DFT results

| Compound | System | Theory | Remark | Result |
|---|---|---|---|---|
| F⁻ attack on a GeH3-SiH3 cluster representing SiGe with Ge–Si bond rupture in aqueous medium | reactants plus 3 explicit H2O, etchant conc. 1 M, direct non-adduct route | ωB97M-V/C-PCM//B3LYP-D4 | this method missed its lab check; ωB97M-V's barriers for Ge and SiGe are far above those from measured etch rates | ΔG‡ at 25 °C (maximum rise in G from the reactants or any prior minimum) 159.3 kJ mol⁻¹; decadic logarithm of the Eyring–Polanyi rate per bond in s⁻¹ at 25 °C with etchant at 1 mol dm⁻³ -15.1 |
| Si–N bond scission in aqueous Si(CH3)2(NH2)-NHSiH3, a molecular model of SiCN, by H2O with the aid of H3PO4 | 3 added explicit waters, c(etchant) = 1 mol/L, along the associative path | PBE0-D3(BJ)/SMD//B3LYP-D4 | this method missed its lab check; ωB97M-V's Si-N barriers are far below those from measured etch rates | ΔG‡ at 25 °C (maximum rise in G from the reactants or any prior minimum) 43.9 kJ mol⁻¹; decadic logarithm of the Eyring–Polanyi rate per bond in s⁻¹ at 25 °C with etchant at 1 mol dm⁻³ 5.1 |
| reaction of the silicon oxynitride model cluster SiF3-OSi(NH2)3 with aqueous HF2⁻ to break the Si–O bond | 3 added explicit waters, c(etchant) = 1 mol/L, along the associative path | PBE0-D3(BJ)/SMD//B3LYP-D4 | this method missed its lab check | ΔG‡ at 25 °C (maximum rise in G from the reactants or any prior minimum) 52.6 kJ mol⁻¹; decadic logarithm of the Eyring–Polanyi rate per bond in s⁻¹ at 25 °C with etchant at 1 mol dm⁻³ 3.6 |
| aqueous cleavage of the Si-O bond of Si(OH)2-O in the ring Si(OH)2O(Si(OH)2O) (a cluster model of strained SiO2) by HF2⁻ | 3 added explicit waters, c(etchant) = 1 mol/L, along the associative path | ωB97M-V/SMD//B3LYP-D4 | this method missed its lab check | ΔG‡ at 25 °C (maximum rise in G from the reactants or any prior minimum) 16.7 kJ mol⁻¹; decadic logarithm of the Eyring–Polanyi rate per bond in s⁻¹ at 25 °C with etchant at 1 mol dm⁻³ 9.9 |
| Si-O bond breaking by OH⁻ in the water-solvated Si(OSiH3)2(CH3)-OSiH3 cluster model of a low-permittivity organosilicate | 3 added explicit waters, c(etchant) = 1 mol/L, along the associative path | r²SCAN-D4/SMD//B3LYP-D4 | this method missed its lab check | ΔG‡ at 25 °C (maximum rise in G from the reactants or any prior minimum) 55.1 kJ mol⁻¹; decadic logarithm of the Eyring–Polanyi rate per bond in s⁻¹ at 25 °C with etchant at 1 mol dm⁻³ 3.1 |
| Si–O bond cleavage at Si(OH)2-O in the Si(OH)2O(SiH2O) ring (a cluster model of strained SiO2) by H3PO4 in aqueous solution | 3 added explicit waters, c(etchant) = 1 mol/L, along the associative path | ωB97M-V/SMD//B3LYP-D4 | this method missed its lab check | ΔG‡ at 25 °C (maximum rise in G from the reactants or any prior minimum) 25.5 kJ mol⁻¹; decadic logarithm of the Eyring–Polanyi rate per bond in s⁻¹ at 25 °C with etchant at 1 mol dm⁻³ 8.3; Eyring log(k_2/M⁻¹ s⁻¹) per bond at 25 °C and infinite dilution 8.6 |
| Ge-Ge bond cleavage by F⁻ in the germanium cluster model GeH2F-GeH3 in water | reactants plus 3 explicit H2O, etchant conc. 1 M, direct non-adduct route | r²SCAN-D4/SMD//B3LYP-D4 | this method missed its lab check; ωB97M-V's barriers for Ge and SiGe are far above those from measured etch rates | ΔG‡ at 25 °C (maximum rise in G from the reactants or any prior minimum) 122.9 kJ mol⁻¹; decadic logarithm of the Eyring–Polanyi rate per bond in s⁻¹ at 25 °C with etchant at 1 mol dm⁻³ -8.7 |
| the aqueous cleavage of the Hf-O bond of Hf(OH)3-OZr(OH)3 (a cluster model of doped or mixed HfO2) by F⁻ | 3 further explicit waters, etchant at 1 mol/L, a path on which the metal first binds the new group | ωB97M-V/SMD//B3LYP-D4 | this method missed its lab check; the metal has fewer neighbors than in many solids, so may react far more easily than its film; the metal may hold too few waters; ωB97M-V's barriers on metals are below measured ones; forms with a further bridge, which can be much lower, were left out | ΔG‡ at 25 °C (maximum rise in G from the reactants or any prior minimum) 60.9 kJ mol⁻¹; decadic logarithm of the Eyring–Polanyi rate per bond in s⁻¹ at 25 °C with etchant at 1 mol dm⁻³ 2.1 |